Calculated properties

Task: estimate the rev-vdW-DF2//r²SCAN+rVV10 result for GaMe3 adsorbed on Ge(100)-(2×1), with one Cl on each dimer atom (coverage 0.78 per nm², reacted: split into GaC2H6Cl (with Cl from the surface, unbound) and CH3 (on Ge), 1 Ga-C bond opened) (remark: not checked against measurements; other products may be lower).
Answer: reaction energy for chemisorption from the gas, with reaction at the surface (negative = exothermic) -1.35 eV

Task: estimate the RPBE-D3//r²SCAN+rVV10 result for acetylacetone (enol) adsorbed on Si(100)-(2×1), with one NH2 and one H on each dimer, and every NH2 on the same side of the row (coverage 0.85 per nm², reacted: 1 of its O on 1 Si, 1 of its C on 1 Si, inserted into a surface bond, and in the surface 1 Si-Si bond opened) (remark: not checked against measurements; other products may be lower).
Answer: reaction energy for chemisorption from the gas, with reaction at the surface (negative = exothermic) -0.67 eV